## SnGeSb4Te8 [Cm]
r2SCAN results
remark: doubtful: it includes the strain energy of another functional's geometry
formation energy: -0.11 eV per atom

## Pd3PtGeSi3 [Pm]
PBE results
formation energy: -0.54 eV per atom

## NbO2 [P63/mmc], sheet, 1 layer
r2SCAN results
remark: doubtful: it includes the strain energy of another functional's geometry
formation energy: -2.40 eV per atom

## CaGaAl2As [P3m1]
PBE results
formation energy: -0.38 eV per atom